First-principles data

With rev-vdW-DF2 with HSE06 band edges, we obtain for a Cu interstitial defect (Cu_i) in ferroelectric LiNbO3 [R3c] (using elemental reference phases for the atomic chemical potentials) (remark: a lower state may be missing; the guest may have taken a host atom's site; not checked against measurements) a defect formation enthalpy with the Fermi energy at midgap of 1.04 eV and a thermodynamically stable charge state at EF = E_VBM + Eg/2 of 2 e.
With r2SCAN+rVV10, we obtain for Mg adatom on free-standing O-doped 1H-WSe2 monolayer (one upper-face Se replaced by O) (adatom arriving from the upper side, at its relaxed position, 81-atom periodic layer) a top filled electronic level, measured from the vacuum level on the side where the atom sits of -4.38 eV and a lowest unoccupied eigenvalue aligned to the electrostatic vacuum potential on the atom's side of -3.72 eV.
With r2SCAN, we obtain for the fcc Cu(111)/hcp Ru(0001) interface (minimum-energy structure of 3 small models, bottom layer first, surface-cell ratio 13:12, strain ≤ 1.4%, close-packed rows misoriented by 16°, random exchange of about 25 at.% between the two interface planes) (remark: this method missed its lab check; the mixing is imposed, and needn't be stable) a W_adh for Cu (bottom)/Ru (top), incl. unmixing energy of 2.92 J/m².
With r2SCAN, we obtain for a Zn atom (bonded to 4 O; 3.69 Å from the defect) at an O vacancy (charge 0; the missing O was bonded to 1 Ga and 3 Zn; nearest metals Zn at 1.4 Å, Ga at 1.6 Å, Zn at 2.0 Å, Zn at 2.0 Å and Ga at 3.1 Å) in a-In–Ga–Zn–O with cation ratio In:Ga:Zn = 1:3:2 (remark: such values missed their lab check; a learned potential made the glass) a C_Q(⁶⁷Zn) of -19.3 MHz and a quadrupolar asymmetry parameter ηQ of 0.30.
With rev-vdW-DF2, we obtain for the decomposition of an adsorbed C6 chain to adsorbed CCCC and adsorbed C2 on CoSi(100) with mixed Co/Si termination (chain-C6: a chain of bare carbon atoms) (remark: the barrier may be far too high, as the path may not begin at the reactant's lowest pose) a dTS(C–C) of the breaking bond of 2.08 angstrom, a ν_imag of the transition state (magnitude, slab frozen) of 430 1/cm, a net Bader charge of the adsorbate at the transition state of -3.42 e and an E_ZPE(TS) − E_ZPE(IS) of -0.07 eV.
Calculations on the reaction Ta(NH3)I2* → Ta(NH2)(HI)I* on N-terminated ε-TaN(10-11) with r2SCAN+rVV10//rev-vdW-DF2 (remark: this method puts whole depositions too far uphill) yield a reaction energy for separately adsorbed reactants and products of 1.50 eV.
Calculations on substitutional Ga (Ga_W) in W [Im-3m] with r2SCAN yield a relaxation volume V_rel calculated with a supercell of 216 lattice sites of -1.4 Å3, a nearest defect atom–W distance of 2.77 angstrom and a Bader net charge of the gallium atom forming the defect of -0.03 e.
Calculations on the O-C pair (O_i–C_Si) in alpha-quartz SiO2 [P3221] (charge -1, spin 1/2, about C1 symmetry, nucleus: C with 4 O at 1.32 to 1.42 Å, part of the defect, 2.77 Å from the atom with the most spin) with HSE06 (remark: this charge is never the stable one) yield an isotropic ¹³C hyperfine coupling constant of -5.43 MHz, an anisotropic ¹³C HFC A_aniso (A∥ = A_iso + 2A_aniso) of 1.12 MHz, a local spin population from Voronoi analysis of -0.003 electrons, a local s-channel spin population (PAW-sphere projection) of -0.001 electrons and an integrated p spin density inside the atomic PAW sphere of -0.003 electrons.
Calculations on a Zn atom (neighbours O at 1.96, 2.01, 2.02 and 2.03 Å; nearest metal Zn at 2.80 Å; 5.07 Å from the defect) at an O vacancy holding one H (charge 0; as H on metal; the missing O was bonded to 1 In, 1 Ga and 1 Zn; nearest metals In at 1.8 Å, Zn at 2.0 Å, Ga at 2.3 Å, In at 3.7 Å and Zn at 4.1 Å) in reduced-density amorphous InGaZnO4 (ρ = 4.75 g cm⁻³) with LAK on r2SCAN geometries (remark: a learned potential made the glass; this form is never the stable one in HSE06) yield a l = 0 component of the spin population in the atom's PAW augmentation sphere of 0.002 electrons, a p component of the local spin magnetization in the PAW sphere of 0.002 electrons and a d-orbital spin population in the atom's PAW sphere of 0.002 electrons.
With ωB97M-V/SMD//B3LYP-D4, we obtain for the second intermediate in the aqueous cleavage of the Si-N bond of Si(OSiH3)(NH2)2-NHSiH3 (a cluster model of silicon oxynitride) by H3PO4 (3 further explicit waters, etchant at 1 mol/L, associative path; at this point: adduct) a Wiberg bond index of the Si–N bond to the leaving group of 0.81, a q_IAO(central Si) of 1.80 e and a net atomic charge of the leaving N from IAO population analysis of -1.18 e.
With r2SCAN+rVV10//rev-vdW-DF2, we obtain for the reaction Ru(PhEt)(chd)* → Ru(cyclo[C(CHCH3)CHCHCHCHCH])(chd)* + H* on Ru(0001) precovered with 0.6 PhEt per nm² (1.59 nm² cell, PhEt: ethylbenzene, chd: 1,3-cyclohexadiene) (remark: the same calculation in rev-vdW-DF2 missed its lab check on clean surfaces' barriers) a transition-state energy relative to the adsorbed reactant of 0.32 eV and a change in apparent activation energy relative to the clean surface, both measured from the gas phase of 0.35 eV.
With r2SCAN, we obtain for an In atom (with a share of the trapped electrons; neighbours O at 2.13, 2.14, 2.15, 2.24 and 2.49 Å; nearest metal Ga at 2.92 Å; 2.0 Å from the defect) at an O vacancy (charge 0; the missing O was bonded to 2 In and 2 Ga; nearest metals In at 2.0 Å, In at 2.0 Å, Ga at 2.1 Å, Ga at 2.5 Å and Ga at 3.1 Å) in amorphous indium gallium oxide with an atomic In:Ga ratio of 1:5 (remark: such values missed their lab check, which had only other elements; a learned potential made the glass) a QCC C_Q for In-115 of 225 MHz and a quadrupolar asymmetry parameter ηQ of 0.29.
Calculations on Hf-site Al (Al_Hf) in monoclinic HfO2 [P21/c] (in the q = +1 charge state) with HSE06 yield a nearest-neighbor Al–O distance of 1.79 angstrom, a distance between Al and its 2nd closest neighboring O atom of 1.85 angstrom, an Al–O distance (3rd nearest O atom) of 1.88 angstrom, an Al–O distance (4th nearest O atom) of 1.91 angstrom, an Al–O distance (5th nearest O atom) of 1.98 angstrom and an Al–O distance (6th nearest O atom) of 2.45 angstrom.
With r2SCAN-D4//ωB97X-D3(BJ), we obtain for the dissociative (e,2e) reaction of gas-phase BHF2 leading to neutral BF2 and the H⁺ ion (remark: not checked against measurements) a thermochemical threshold at 0 K of 18.00 eV.
With ωB97M-V//r2SCAN+rVV10, we obtain for the reaction AlCl3* + pyridine(g) → AlCl3(py)* (py = pyridine) at a top Al atom (originally bonded to 3 O) on bare amorphous Al2O3 (1.11 nm² cell) (remark: not checked against measurements; a state may be metastable; one patch of a glass that a learned potential made) a ligand uptake energy (negative = exothermic) of -1.34 eV.
Calculations on dual cation-doped m-Hf0.5Zr0.5O2 (P21/c) with Gd on 6.25% and Sc on 6.25% of cation sites and charge-compensating vacancies on 3.12% of O sites (stress-free, Hf14Zr14Gd2Sc2O62 SQS supercell, one configuration) with r2SCAN+rVV10 yield a monoclinic angle of 99.4 ° and a volume per cation of 35.25 Å3.
Calculations on the gas-phase reaction Zr(CF3)Cl3 → ZrCl3 + CF3 with ωB97M(2)//PBE0-D3(BJ) (remark: not checked against measurements) yield a BDE at 298 K of 267.7 kJ/mol.
With r2SCAN with HSE06 band edges, we obtain for Ga-site P (P_Ga) in CuAu-ordered GaAlAs2 (chemically ordered alloy, growth conditions giving the lowest formation energy, Δμ(P) = -0.24 eV, Δμ(Ga) = -0.9 eV with respect to elemental P and Ga) (remark: not converged with the cell's size; not checked against measurements) a formation energy (charge -2, Fermi level at VBM) of 6.00 eV.
With HSE06 on r2SCAN geometries, we obtain for an O atom (bonded to 4 In at 2.09 to 2.46 Å) in a-In–Ga–Zn–O with cation ratio In:Ga:Zn = 4:1:1 (quenched structure 3, no defects) (remark: such values missed their lab check; a learned potential made the glass) a ¹⁷O quadrupole coupling constant (C_Q) of 3.87 MHz.
With r2SCAN + transition-state theory with r2SCAN vibrations, we obtain for a surface Al vacancy on Al-terminated Al4Ca(101) (I4/mmm phase) (most stable termination, unreconstructed) (remark: this method missed its lab check on pure metals' adatoms; this ideal face wouldn't be stable in equilibrium) a log10 of the in-plane defect diffusivity perpendicular to [010] in cm²/s at 300 °C of -6.3, a log10 of the mass-transfer surface diffusivity δs·Ds in cm^3/s across [010] at 100 °C, stoichiometric composition of -21.3, a log10 of the mass-transfer surface diffusivity δs·Ds in cm^3/s across [010] at 300 °C, stoichiometric composition of -16.4 and a log10 of the mass-transfer surface diffusivity δs·Ds in cm^3/s across [010] at 400 °C, stoichiometric composition of -15.0.
Calculations on a 6-layer stack of BN in Ab Bc Ab Bc Ab Bc stacking (sites lettered from the bottom, anions in capitals) with optB86b-vdW (remark: not checked against measurements) yield a ΔV (electrostatic potential averaged over atomic sites, layer 2 − layer 1, counted from the bottom) of 157.0 mV, a ΔV (electrostatic potential averaged over atomic sites, layer 3 − layer 2, counted from the bottom) of -133.2 mV, a ΔV (electrostatic potential averaged over atomic sites, layer 4 − layer 3, counted from the bottom) of 134.6 mV, a ΔV (electrostatic potential averaged over atomic sites, layer 5 − layer 4, counted from the bottom) of -135.6 mV and a ΔV (electrostatic potential averaged over atomic sites, layer 6 − layer 5, counted from the bottom) of 112.5 mV.
With PBE0-D3(BJ)//ωB97X-D3(BJ), we obtain for the vapor-phase elimination of atomic O from VO2 to give VO (remark: not checked against measurements) a bond dissociation energy D_0 of 5.17 eV.
Calculations on a Zn atom (bonded to 5 O; 3.90 Å from the defect) at an O vacancy (charge 0; the missing O was bonded to 1 In and 3 Zn; nearest metals Zn at 1.6 Å, Zn at 1.8 Å, In at 1.9 Å, Zn at 3.1 Å and Zn at 3.2 Å) in amorphous indium zinc oxide with an atomic In:Zn ratio of 1:3 with r2SCAN (remark: not checked against measurements; a learned potential made the glass; it may ionize in a larger cell; with the core hole its sign may differ) yield an initial-state Zn 1s core-level binding energy shift relative to the Zn average in the defect-free film of 0.01 eV and an initial-state contribution to the Zn 1s binding energy shift, referenced to the same atom with no defect present of -0.07 eV.
Calculations on Ni randomly substituted for Al in Al3Ni [Pnma] (8% of Al sites, equivalent to 6.2 per 100 total lattice sites, no thermal vibrations, isotropic average) with r2SCAN + Kubo-Greenwood on PBEsol geometries (remark: not checked against measurements; the lattice partly rebuilt itself on relaxing; a cell changed shape, which a film might not allow) yield an electrical resistivity in the T → 0 limit of 64.6 micro-ohm cm and a ratio of residual resistivity ρ0 to defect content of 10 μΩ cm per % of sites.